Sc$_{8}$C$_{3}$NS$_{3}$ (R$\bar{3}$m), neutral C vacancy, supercell of 30 atoms by r2SCAN -> mean radial displacement of the defect's first coordination shell (positive outward) 0.089 Å, greatest distance moved by any host atom 0.094 Å
Ca$_{2}$Mn$_{2}$O$_{2}$SSe (P1), neutral Mn vacancy (9-fold site), supercell of 32 atoms by HSE06 -> mean radial displacement of the defect's first coordination shell (positive outward) 0.434 Å, greatest distance moved by any host atom 0.511 Å
BaCuSnSb (P2$_{1}$/m), neutral Ba vacancy, supercell of 32 atoms by r2SCAN -> mean radial displacement of the defect's first coordination shell (positive outward) -0.041 Å, greatest distance moved by any host atom 0.129 Å
Sr$_{2}$NiTaO$_{6}$ (I4/m), neutral Ni vacancy, supercell of 40 atoms by r2SCAN -> mean radial displacement of the defect's first coordination shell (positive outward) 0.119 Å, greatest distance moved by any host atom 0.203 Å
Rb2Cd2SSe2 (C2/m), neutral Cd vacancy, 28-atom cell by r2SCAN -> mean radial displacement of the defect's first coordination shell (positive outward) 0.100 Å, greatest distance moved by any host atom 0.353 Å
CoCuAl$_{3}$ (R3m), neutral Al vacancy (next to 3 Co), supercell of 35 atoms by PBEsol -> mean radial displacement of the defect's first coordination shell (positive outward) -0.109 Å, greatest distance moved by any host atom 0.164 Å
Sr$_{2}$ZrSnO$_{6}$ (C2/m), neutral Zr on the Sr site, supercell of 30 atoms by r2SCAN -> mean radial displacement of the defect's first coordination shell (positive outward) -0.505 Å, greatest distance moved by any host atom 1.158 Å
Y$_{2}$AuZn$_{5}$ (P2$_{1}$/m), neutral Y on the Au site, supercell of 32 atoms by r2SCAN -> mean radial displacement of the defect's first coordination shell (positive outward) 0.119 Å, greatest distance moved by any host atom 0.537 Å
Zn$_{2}$V$_{3}$MnO$_{8}$ (C2/m), neutral vanadium vacancy (site 1 of 2), supercell of 28 atoms by PBEsol -> mean radial displacement of the defect's first coordination shell (positive outward) 0.143 Å, greatest distance moved by any host atom 0.258 Å
Ba4Pd3 (I-43d), neutral Pd vacancy, 28-atom cell by r2SCAN -> mean radial displacement of the defect's first coordination shell (positive outward) 0.083 Å, greatest distance moved by any host atom 0.127 Å
Zr$_{2}$InS$_{4}$ (P2/m), neutral S vacancy (site 1 of 2), supercell of 28 atoms by r2SCAN -> mean radial displacement of the defect's first coordination shell (positive outward) 0.359 Å, greatest distance moved by any host atom 0.386 Å
ordered In$_{0.5}$Ga$_{0.5}$P$_{0.25}$As$_{0.75}$ (Fmm2), neutral In vacancy, supercell of 32 atoms by r2SCAN -> mean radial displacement of the defect's first coordination shell (positive outward) -0.238 Å, greatest distance moved by any host atom 0.327 Å
Fe$_{2}$Pt$_{4}$Ni$_{3}$ (C2/m), neutral Fe on the Ni site (next to 4 Fe and 8 Pt), supercell of 36 atoms by r2SCAN -> mean radial displacement of the defect's first coordination shell (positive outward) 0.011 Å, greatest distance moved by any host atom 0.030 Å
LaYAuSi$_{3}$ (Fmmm), neutral Y vacancy, supercell of 24 atoms by r2SCAN -> mean radial displacement of the defect's first coordination shell (positive outward) 0.017 Å, greatest distance moved by any host atom 0.051 Å
HfZrO (P3m1), neutral O vacancy, supercell of 27 atoms by r2SCAN -> mean radial displacement of the defect's first coordination shell (positive outward) -0.001 Å, greatest distance moved by any host atom 0.025 Å
InPb$_{2}$I$_{5}$ (Fmmm), neutral I vacancy (14-fold site), supercell of 32 atoms by r2SCAN -> mean radial displacement of the defect's first coordination shell (positive outward) -0.135 Å, greatest distance moved by any host atom 0.345 Å